First-principles data

Task: estimate the r2SCAN meta-GGA result for ScMgRh (Pnma).
Answer: abs(CQ) for Mg 4.51 MHz, highest Mg NQR frequency 1.35 MHz, electric field gradient (EFG) Vzz at rhodium nuclei -4.73 ×10²¹ V/m² and (Vxx − Vyy)/Vzz at the Rh site 0.09

Q: What does r2SCAN meta-GGA give for La₁₂Al₅Sn (Immm)?
A: The net spin moment μS from a spin-orbit calculation is 0.86 μB per formula unit.